Calculated properties

According to rev-vdW-DF2, strontium pernitride (SrN2) (I4/mmm, tetragonal) has a frequency of the lowest Γ-point optical mode (negative values denote imaginary frequencies) of 245.7 cm^-1. At the DFT (PBE) level, TiIn (Pm-3m) shows a volume per atom of 19 Å3/atom. According to DFT (PBE), Mg4CdS5 (R3m, rhombohedral) (on the lattice of Mg4CdSe5) has a computed direct band gap of 1.828 eV. At the PET-MAD-S 1.6 (machine-learned potential) level, Z phase (NbCrN) (-1.5% biaxial strain in the (001) plane, other dimensions held) shows a frequency of the lowest Γ-point optical mode (negative values denote imaginary frequencies) of 142.6 cm^-1. At the r2SCAN+D3(BJ) level, NbW3S8 (Cm, monoclinic) (-2% uniaxial strain along [010]) shows a maximum first-shell W–neighbour separation r_max of 2.420 angstrom and a mean ε_trans of 0.369 %. At the PET-OMAD-S (machine-learned potential) level, TaRuCoAl (P4mm, tetragonal) (+0.75% biaxial strain in the (001) plane) (remark: without LO-TO splitting) shows a maximum zone-center phonon frequency (no LO-TO splitting) of 379 cm^-1. According to PET-OMAD-S+D3(BJ) (machine-learned potential), CdZn7S8 (P3m1, trigonal) has a volume per atom of 19 Å3/atom. At the r2SCAN+D4 level, zinc-blende gallium bismide shows a Poisson's ratio (Hill) of 0.275, a longitudinal acoustic velocity (polycrystalline average) of 3.205 km s⁻¹, a polycrystalline shear wave velocity of 1.787 km s⁻¹ and an elastic Debye temperature θD of 187.3 K. At the DFT (PBE) level, In3Ga2P3As2 (R3m, rhombohedral) (at 2 GPa) shows a computed band-gap energy of 0.0 eV. At the DFT (PBEsol) level, Zn2ZrTiO6 (C2/m, monoclinic) (-2% biaxial strain in the (001) plane) shows an electron effective mass of 1.13 mₑ. According to r2SCANh, Cs2MnSe2 (Ibam, orthorhombic) has a largest local spin magnetic moment μ_spin of 4.450 μ_B. According to r2SCAN meta-GGA, a sheet of MoSSe (+1.5% biaxial strain in its plane) has a ΔE vs. the undeformed cell of 6.281 meV per atom and a mean normal membrane stress (tension positive) of 2.263 N/m. At the DFT (PBE) level, fcc gold (remark: doubtful) shows an elastic modulus C11 of 154.8 GPa, an elastic modulus C12 of 133.1 GPa, a Poisson's ratio (Hill) of 0.437 and a longitudinal acoustic velocity (polycrystalline average) of 3.008 km s⁻¹. Experiment gives it a C11 of 192.44 GPa (single crystal, 296.5 K), a C12 of 157 GPa (fcc, single crystal, 298 K), a Poisson's ratio of 0.42 (hard drawn) and a longitudinal speed of sound of 3240 m/s (293 K, hard drawn). According to DFT (PBE), WMo (Cmmm, orthorhombic) has a lattice parameter a of 3.175 angstrom, a lattice parameter b of 4.501 angstrom, a unit cell dimension c of 4.476 angstrom, a calculated density of 14.53 g/cc, a nearest-neighbor distance averaged over all atoms of 2.744 angstrom and a d_min(Mo–first shell) of 2.744 angstrom. According to DFT (PBEsol), LiTiPd2 (Fm-3m, cubic) has a density of electronic states g(E) within roughly 0.2 eV on either side of the Fermi level of 0.843 states/eV per atom and a ⟨vF⟩ of 3.769 10⁵ m/s. At the MACE-MPA-0 (machine-learned potential) level, Ga4Al4N5P3 (Pm) (-2.25% uniaxial strain along [001], other dimensions held) shows a ΔE vs. the undeformed cell of 5.250 meV per atom and a σ (uniaxial, tension positive) of -5.352 GPa. At the r2SCAN meta-GGA level, YCd3 (Fm-3m, cubic) (at 3 GPa) shows a density of electronic states g(E) within roughly 0.2 eV on either side of the Fermi level of 0.290 states/eV per atom and a ⟨vF⟩ of 9.192 10⁵ m/s. According to DFT (PBEsol), a sheet of Sb2Te3 has an ionisation energy of 4.9 eV. According to r2SCAN meta-GGA, Mn3Pt (P63/mmc, hexagonal) (+4.5% uniaxial strain along [1-100]) (remark: doubtful: it includes the strain energy of another functional's geometry) has a ΔE vs. the undeformed cell of 10.33 meV per atom. According to r2SCAN meta-GGA, GeSi7C8 (P3m1, trigonal) (-2.25% uniaxial strain along [0001]) has an electron effective mass of 0.34 mₑ. At the rSCAN level, Ni4MgSi (P-6m2) (at 10 GPa) shows a density of electronic states g(E) within roughly 0.2 eV on either side of the Fermi level of 0.557 states/eV per atom. At the DFT (PBEsol) level, PbBi2SnO6 (P4/mmm, tetragonal) shows a ΔHf of -0.9 eV/atom. At the DFT (PBE) level, a 2D sheet of HfTiS2Se2 (+0.8% uniaxial strain along a shortest lattice vector) shows an electron affinity χ of 5.4 eV. According to HSE06@PBE, HgZnS2 (P3m1, trigonal) (at 3 GPa) has a computed direct band gap of 1.548 eV.